Calculated properties

formula  symmetry  case  method  remark  result
ordered Hg0.5Zn0.5Te  P-4m2  -1.5% uniaxial strain parallel to [001]  PET-OMat-S (machine-learned potential)  -  energy relative to the unstrained cell 0.585 meV/atom; uniaxial stress, positive in tension -0.384 GPa
BiVC2  P63mc  +2.4% biaxial strain parallel to (0001)  SevenNet-0+D3(BJ) (machine-learned potential)  doubtful: it relaxed to a cell whose proportions differ from the given one's by over 8%  energy relative to the unstrained cell 8.136 meV/atom; mean in-plane stress, positive in tension 3.748 GPa
B2NP  Cm  -1.2% uniaxial strain parallel to [001]  PBE+D3(BJ)  -  energy relative to the unstrained cell 1.755 meV/atom; uniaxial stress, positive in tension -4.721 GPa
Si3Sb4  P63/m  -3% uniaxial strain along [1-100]  PET-OMAD-S (machine-learned potential)  -  energy relative to the unstrained cell 2.166 meV/atom; uniaxial stress, positive in tension -0.773 GPa
W2MoGeSi5  Cm  +1.5% biaxial strain parallel to (001)  PET-OMAD-S (machine-learned potential)  -  energy relative to the unstrained cell 8.447 meV/atom; mean in-plane stress, positive in tension 6.462 GPa
tetragonal lead titanate  P4mm  +1.5% biaxial strain parallel to (001)  LDA  -  energy relative to the unstrained cell 3.681 meV/atom; mean in-plane stress, positive in tension 3.409 GPa
TbAl4  Imma  -3% biaxial strain parallel to (001)  MACE-MPA-0 (machine-learned potential)  -  energy relative to the unstrained cell 16.53 meV/atom; mean in-plane stress, positive in tension -4.823 GPa
Ti4AlN3 MAX phase  -  +1.6% biaxial strain parallel to (0001)  GFN1-xTB (tight binding)  -  energy relative to the unstrained cell 5.885 meV/atom; mean in-plane stress, positive in tension 5.463 GPa